the ligand-exchange pathway from MoHF5 + SiH4 to MoH2F4 + SiH3F in the gas phase was studied in ωB97X-D3(BJ), where its Si-F distance (new bond, second product) equals 1.61 Å, its Mayer bond order between the newly bonded Si and F atoms in the second product equals 1.06 and its Hirshfeld atomic charge of Si in the second reaction product equals 0.43 e. The reaction Ca* + 2 Hhfac(g) → Ca vacancy holding 2 H + Ca(hfac)2(g) at a top Ca atom (originally bonded to 5 O) on bare (100) facet of CaO (1.37 nm² supercell) was studied in RPBE//r2SCAN+rVV10 (remark: r2SCAN+rVV10 missed its lab check on which materials etch), where its overall reaction energy, normalised to the number of atoms removed equals -1.29 eV. The band of the Si-O stretch of O bonded to Si and Zr (one mode per cell) at the reacting site before the step Zr-O-H* + Hf(NMe2)4 → Zr-O-Hf(NMe2)3* + HNMe2 (earlier: ZrCl4 binds at O-H and loses Cl as HCl, then H2O replaces the grafted group's Cl with OH, releasing HCl (three times)) on hydroxylated (101) face of α-cristobalite SiO2 with 4.9 OH nm⁻² present as single silanols (1.6 nm² surface cell) was studied in r2SCAN+rVV10, where its average length of the stretching bonds equals 1.609 Å, its Cartesian interatomic force constant along the bond equals 26.2 eV/Å² and its band composition (share of the assigned motion) equals 45 %. A Ga atom (bonded to 4 O; 3.79 Å from the defect) at an O vacancy (charge +2; the missing O was bonded to 3 Ga; nearest metals Ga at 1.8 Å, Ga at 1.9 Å, Ga at 3.3 Å, Ga at 3.5 Å and Ga at 3.6 Å) in a-In-Ga-O (cation ratio In:Ga = 1:5) was studied in LAK on r2SCAN geometries (remark: such values missed their lab check; a learned potential made the glass; includes a lasting rearrangement of the glass), where its C_Q(⁷¹Ga) equals 24.0 MHz. Within PBEsol on HSE06 geometries, a Sr-on-Hf substitution in monoclinic hafnium oxide (charge -1, spin 1/2, about C1 symmetry, nucleus: Hf with 7 O at 2.02 to 2.43 Å, 2.02 Å from the atom with the most spin) (remark: this charge is never the stable one) is found to have a site spin magnetisation (Voronoi-cell integration) of -0.011 electrons. Within DFT-r2SCAN, a Ga atom (with a share of the trapped electrons; neighbours O at 1.85, 1.92 and 1.94 Å; nearest metal Zn at 2.43 Å; 1.47 Å from the defect) at an O vacancy with one H 2.8 Å away (charge -1; as H on metal; the missing O was bonded to 2 Ga and 1 Zn; the metals nearest to the vacant site are Ga at 1.5 Å, Zn at 1.9 Å, Ga at 2.1 Å, Zn at 3.3 Å and Ga at 3.4 Å) in a-Ga-Zn-O (cation ratio Ga:Zn = 1:1) (remark: a learned potential made the glass; metals trap two of the electrons) is found to have a ns(defect) − ns(no defect) within the same atom's sphere of 0.10. Within binary-encounter-Bethe (BEB) theory on G0W0 levels//ωB97X-D3(BJ), gaseous SiHMe2 (name: hydridodimethylsilicon) (remark: not checked against measurements) is found to have a position of the maximum in the electron ionisation cross-section of 64 eV. an O vacancy near the interface of amorphous SiO2 on monolayer MoS2 (1.8 Å into the amorphous SiO2 from interface 1) was studied in TASK (remark: one site in one model; a metastable level in HSE06; includes a wider rearrangement of the stack; the same calculation in HSE06 missed its lab check), where its Et − EV (+2/+1, ML MoS2) equals 0.14 eV. Within binary-encounter-Bethe (BEB) theory on G0W0 levels//ωB97X-D3(BJ), gaseous GeHFCl2 (name: dichlorofluorogermane) (remark: not checked against measurements) is found to have an electron collisional ionisation rate coefficient in a Maxwellian plasma with kT_e = 2 eV of 1.1e-16 m³/s, an electron collisional ionisation rate coefficient in a Maxwellian plasma with kT_e = 3 eV of 1.3e-15 m³/s, an electron collisional ionisation rate coefficient in a Maxwellian plasma with kT_e = 5 eV of 1.1e-14 m³/s and an electron collisional ionisation rate coefficient in a Maxwellian plasma with kT_e = 10 eV of 6.6e-14 m³/s. polar Pca2₁ Hf0.5Zr0.5O2 with cation-site fractions of 6.25% Al and 3.12% W (unstressed, a single quasi-random Zr15Hf14Al2WO64 supercell, uniform P reversal in which polar and spacer layers trade places) was studied in HSE06 on r2SCAN+rVV10 geometries (remark: not checked against measurements; may be too low, as this method's own top may lie elsewhere; another path to the same state is lower), where its activation barrier for ferroelectric switching equals 9.6 meV per formula unit. Within ωB97X-D3(BJ), the gas-phase silyl-transfer TS leading from the reactants RuOF4 and SiHCl3 to the products RuO(SiCl3)F3 and HF (reaction path with 2S+1 = 1) is found to have a length of the forming H–F bond of 1.36 Å and a MBO(H···F) for the bond being formed of 0.23. Within binary-encounter-Bethe (BEB) theory on G0W0 levels//ωB97X-D3(BJ), gaseous Hf(OEt) (name: ethoxohafnium) (remark: not checked against measurements) is found to have a total electron impact ionisation cross-section at 50 eV of 14.3 Å², a total electron impact ionisation cross-section at 70 eV of 14.4 Å², a total electron impact ionisation cross-section at 100 eV of 13.6 Å², a total electron impact ionisation cross-section at 200 eV of 10.5 Å², a total electron impact ionisation cross-section at 500 eV of 6.08 Å² and a total electron impact ionisation cross-section at 1000 eV of 3.67 Å².